Computed values

[r2SCAN] BiHf2 (I4/mmm): computed band gap with spin-orbit coupling = 0.00 eV
[r²SCAN+rVV10] Br6InPbPm (P-31c) (remark: 4f levels left out): computed band gap with spin-orbit coupling = 2.60 eV, computed least direct gap with spin-orbit coupling = 2.60 eV
[r2SCAN] Cs2F6Pu (P-3m1): computed band gap with spin-orbit coupling = 1.29 eV